r2SCAN with HSE06 band edges run on rhombohedral yttrium oxyfluoride in #166, Se_F (remark: this method missed its lab check on levels) finished: no-phonon line energy for electron trapping by the defect in charge state 0 = 4.17 eV, E_rel (e⁻ capture at q = 0) = 1.21 eV, ⟨ħω⟩ (e⁻ capture, initial q = 0) = 52 meV, lower bound on the electron–phonon coupling strength (Huang–Rhys S) for electron capture at defect charge 0 = 23.1, classical nonradiative multiphonon (NMP) barrier for electron capture in charge state 0 = 1.82 eV, emission linewidth at 300 K for electron capture by the 0 charge state = 0.68 eV
rev-vdW-DF2 run on HCl* → Cl* + H* on mixed Al/Rh-terminated RhAl(110), Cl-precovered at 6.9 per nm², surface cell area 1.01 nm² (remark: this method missed its lab check on clean surfaces' barriers; an adsorbed state may be short-lived) finished: energy barrier for the surface reaction from the adsorbed initial state = 0.28 eV
DD-PBE0 on HSE06 geometries run on wurtzite gallium nitride in #186, Cd_Ga-Mn_Ga complex, charge +1, spin 1, about Cs symmetry, nucleus: Ga with 4 N at 1.93 to 2.04 Å, 3.18 Å from the atom with the most spin (remark: the isotropic part lacks core polarization) finished: Fermi contact term for ⁶⁹Ga = 23.2 MHz, dipolar hyperfine coupling T(⁶⁹Ga) (A∥ = A_iso + 2T) = 1.53 MHz
HSE06//r2SCAN+rVV10 run on Ag single adatom on wurtzite-structure ZnO (10-10), no adsorbates (remark: the same calculation in r2SCAN+rVV10 missed its lab check on barriers) finished: Ea for hopping along the fast-diffusion direction = 0.128 eV, adatom migration barrier for hopping in the second most favourable direction = 0.399 eV
HSE06 ΔSCF on r2SCAN+rVV10 geometries run on clean AlN(10-10) surface, O atom (bonded to H and C; donating an H bond to N) of intact adsorbed hexafluoroacetylacetone (enol), surface coverage 1.08 nm⁻² (remark: its lab check passed, but had no case like this; at best metastable, as a reacted form is lower) finished: BE(O 1s) relative to E_vac of the surface prior to adsorption (single-line experimental calibration) = 537.14 eV
rev-vdW-DF2 run on the reaction Si2H6* → 2 SiH3* on Si-terminated IrSi(011) (axes b < a < c) precovered with 8.9 Cl per nm², 1.57 nm² cell (remark: not checked against measurements) finished: reaction energy with each species adsorbed separately = -2.21 eV
HSE06 on r2SCAN geometries run on amorphous oxide with a metal composition of In:Ga:Zn = 4:1:1, O atom (bonded to 2 In, 1 Ga and 1 Zn; 3.95 Å from the defect) at interstitial H (charge +1; as a hydroxyl; nearest metals In at 2.6 Å, In at 2.7 Å, In at 2.7 Å, In at 3.0 Å and In at 3.1 Å) (remark: such values missed their lab check; a learned potential made the glass) finished: oxygen-17 quadrupolar coupling C_Q = 4.14 MHz
hybrid DFT (HSE06) run on orthorhombic HfO2 (hafnium oxide) in #29, C_O, 4-fold Hf-coordinated O site, mean distance 2.18 Å, total magnetic moment 1 μB for q = +5 and 0 μB for q = +4 (remark: it has rearranged away from the named sites; one charge is never the lowest (negative U); an unsure charge correction; a lower structure may be missing) finished: total mass-weighted distortion ΔQ (+5/+4) = 2.54 amu^½ Å, maximum atomic displacement between charge states +5 and +4 = 0.21 Å
hybrid DFT (HSE06) run on BN in F-43m, Mn on B's site, charge 0, spin 2, about D2d symmetry, nucleus: B with 4 N at 1.54 to 1.58 Å, 2.6 Å from the atom with the most spin, mean of 8 alike (remark: the ground state is unsure; in a test radical the isotropic part was over 25% off the all-electron value) finished: smallest-magnitude principal value of the ¹¹B hyperfine tensor = 2.00 MHz, intermediate-magnitude principal value of the ¹¹B hyperfine tensor = 2.24 MHz, ¹¹B principal hyperfine component Azz (largest in magnitude) = 6.24 MHz, core-polarization contribution to the ¹¹B isotropic hyperfine coupling constant = -0.13 MHz
hybrid DFT (HSE06) run on 4H-silicon carbide, Al_Si-F_C complex, 4H polytype, charge +1, spin 1/2, on the hexagonal site of Si and the quasi-cubic site of C, about Cs symmetry, nucleus: Si with 3 C at 1.83 to 1.85 Å, with the most spin, mean of 2 alike (remark: this charge is never the stable one; the isotropic part lacks core polarization) finished: Fermi-contact hyperfine coupling a for silicon-29 = -108 MHz, ²⁹Si dipolar hyperfine coupling T (A∥ = a_iso + 2T) = -32.7 MHz
DFT (r2SCAN) run on cubic CoAl (cobalt aluminide) in #221, pure shear stress on the (001) plane in the [100] direction (remark: this method missed its lab check; run without spin, though a magnetic state lies lower at the highest stress) finished: τ_ideal (true shear stress, first peak) = 30.8 GPa, theoretical strength as a fraction of the shear modulus (τth/μ) = 0.187
PBEsol on rescaled r2SCAN geometries run on Ru in P63/mmc, B-N pair (interstitial B and interstitial N), 96-site supercell, 2.49 Å apart, sharing 3 host neighbours, B beside 6 Ru, N beside 6 Ru (remark: not checked against measurements; may not be converged with the cell's size) finished: binding energy Eb (positive values indicate an attractive interaction) = -0.299 eV
HISS run on As vacancy near the Al2O3/In-terminated InAs(001) interface, site 2.0 Å inside InAs from interface 1, where the upper (001) face of InAs, terminated by cations, meets Al2O3, with 4 In nearest neighbours (remark: one site in one model; one charge is only metastable; includes a wider rearrangement of the stack; the defect moves or rebonds away from this site; a charge may be bound only by the small cell; the same calculation in HSE06 missed its lab check) finished: 0/-1 trap level above the InAs valence band edge = 1.39 eV
r2SCAN+rVV10 run on monoclinic P21/c HfO2 co-doped with Sc (3.12%) and V (3.12%) on the cation sublattice, fully relaxed, single Hf30ScVO64 SQS (remark: not checked against measurements) finished: Hill bulk modulus, BH = 175 GPa, shear modulus (Voigt–Reuss–Hill average) = 96 GPa
PBEsol on r2SCAN+rVV10 geometries run on a shorted capacitor of polar (Pca21) Hf0.5Zr0.5O2 (001) between Si-ended CoSi2(001) electrodes, 8 cation planes thick, ordered alloy, fluorite-type CoSi2 strained to fit the film, abrupt single-domain model, polarization counted from cubic fluorite, with 1/2 O added and 1/2 H added for each outermost cation at its top interface (remark: not checked against measurements; the electrode is strained by up to 5.1%; an electrode reconstructed; electrons in the film probably pin an interface's barrier; such voltages were far off in lab checks, mostly with the wrong sign) finished: built-in voltage (ΦBn,top − ΦBn,bottom)/q at D = 0 = -0.07 V
LDA + Kubo-Greenwood on PBEsol geometries run on amorphous-phase Ru36Si24O40, rapidly cooled from the melt, vibrations excluded (remark: the same calculation in r2SCAN missed its lab check on glasses; the true value may be far higher, owing to localization; glasses richer in Si come out far too low; its elements have begun to separate, so it may depend on the cell's size; a learned potential made the glass) finished: ρ0 = 467 μΩ-cm